DFT results

Within hybrid DFT (HSE06), a (11-20)-oriented surface of AlGa$_{4}$N$_{2}$As$_{3}$ (R3m) (3.7 Å thin film) (remark: doubtful: it includes the strain energy of another functional's geometry) is found to have a surface energy per unit area of 0.1 J/m². Within DFT (r2SCAN), a (110)-oriented surface of CuPt$_{3}$ (P4/mmm) (5.8 Å thin film) is found to have a surface energy per unit area of 2.1 J/m². Within hybrid DFT (HSE06), a (110)-oriented surface of ZnZr$_{3}$O (Cmcm) (12.9 Å thin film) (remark: doubtful: it includes the strain energy of another functional's geometry) is found to have a surface energy per unit area of 1.9 J/m². A (100)-oriented surface of SnIn$_{4}$Te$_{5}$ (I4/mmm) (4.4 Å thin film) was studied in PET-OMAD-S (machine-learned potential), where its surface energy per unit area equals 0.3 J/m². Within DFT (PBEsol), a (110)-oriented surface of InMgLi$_{2}$ (Fm-3m) (11.7 Å thin film) is found to have a surface energy per unit area of 0.7 J/m². Within hybrid DFT (HSE06), the (110) surface of BNbO4 (F-43m) (5.4 Å film) is found to have a surface energy per unit area of 2.2 J/m². Within DFT-LDA, the (110) surface of Ti4IrAu (P4/mmm) (8.6 Å film) (remark: doubtful: it includes the strain energy of another functional's geometry) is found to have a surface energy per unit area of 2.5 J/m². A (010)-oriented surface of NbScP (Pnma) (10.6 Å thin film) was studied in DFT (PBEsol), where its surface energy per unit area equals 2.3 J/m². A (10-11)-oriented surface of GaMg$_{2}$ (P6$_{3}$/mmc) (10.6 Å thin film) was studied in DFT (r2SCAN), where its surface energy per unit area equals 0.6 J/m². Within WC, a (100)-oriented surface of Sc$_{4}$AsS$_{3}$ (I4/mmm) (13.1 Å thin film) (remark: doubtful: it includes the strain energy of another functional's geometry) is found to have a surface energy per unit area of 0.7 J/m². Within SevenNet-l3i5 (machine-learned potential), a (11-20)-oriented surface of Sc$_{2}$SbS (R-3m) (9.5 Å thin film) is found to have a surface energy per unit area of 0.9 J/m². Within DFT (r2SCAN), the (001) surface of Hf5C4N (I4/m) (9.2 Å film) is found to have a surface energy per unit area of 1.8 J/m². A (11-20)-oriented surface of In$_{3}$Ni$_{2}$ (P-3m1) (6.5 Å thin film) was studied in SevenNet-0 (machine-learned potential), where its surface energy per unit area equals 0.7 J/m². A (100)-oriented surface of Cs$_{2}$GeCl$_{5}$Br (I4mm) (3.7 Å thin film) was studied in MACE-MPA-0 (machine-learned potential), where its surface energy per unit area equals 0.1 J/m². A (110)-oriented surface of AuNaC$_{2}$ (P4/mmm) (13.1 Å thin film) was studied in SevenNet-0 (machine-learned potential), where its surface energy per unit area equals 0.1 J/m². A (101)-oriented surface of PdMo$_{2}$V$_{3}$ (P4/mmm) (8.7 Å thin film) was studied in SOGGA (remark: doubtful: it includes the strain energy of another functional's geometry), where its surface energy per unit area equals 3.0 J/m². A (10-10)-oriented surface of Ag$_{2}$RhMg$_{3}$ (P-3m1) (7.8 Å thin film) was studied in MACE-MPA-0 (machine-learned potential), where its surface energy per unit area equals 1.1 J/m². Within DFT-LDA, the (10-10) surface of Ti2Ge (P-62m) (17.9 Å film) (remark: doubtful: it includes the strain energy of another functional's geometry) is found to have a surface energy per unit area of 2.5 J/m². The (100) surface of PbSe2 (I4/mcm) (12.8 Å film) was studied in r2SCAN+rVV10, where its surface energy per unit area equals 0.5 J/m². Within HISS, a (110)-oriented surface of AgZr$_{4}$Hf (P4/mmm) (4.4 Å thin film) (remark: doubtful: it includes the strain energy of another functional's geometry) is found to have a surface energy per unit area of 1.5 J/m². A (001)-oriented surface of GaBa$_{2}$Se (Cmcm) (9.1 Å thin film) was studied in DFT (r2SCAN), where its surface energy per unit area equals 0.6 J/m². Within DFT (PBEsol), the (100) surface of Ag3AsSe4 (Pmn21) (4.0 Å film) is found to have a surface energy per unit area of 0.4 J/m². A (110)-oriented surface of Zn$_{3}$Ni$_{7}$ (C2/m) (10.3 Å thin film) was studied in SevenNet-0 (machine-learned potential), where its surface energy per unit area equals 1.8 J/m². A (010)-oriented surface of Ga$_{2}$Ca$_{3}$Ge$_{4}$ (C2/m) (8.2 Å thin film) was studied in hybrid DFT (HSE06) (remark: doubtful: it includes the strain energy of another functional's geometry), where its surface energy per unit area equals 0.9 J/m².